First-principles data

HSE06 predicts that orthorhombic Zn3CdSe4 in Amm2, #38 has a strong-absorption onset (α = 10 μm⁻¹) of 3.784 eV, an optical reflectivity at a wavelength of 589 nm of 18.67 %, a RI at 589 nm of 2.522, an extinction coefficient at 589 nm of 0.008, a RI at 193 nm of 2.364 and an extinction coefficient at 193 nm of 1.613.
HSE06 predicts that monoclinic AgScO2 in C2/m, #12 has a strong-absorption onset (α = 10 μm⁻¹) of 4.230 eV, an optical reflectivity at a wavelength of 589 nm of 15.02 %, a RI at 589 nm of 2.266, an extinction coefficient at 589 nm of 0.000, a RI at 193 nm of 2.054 and an extinction coefficient at 193 nm of 1.048.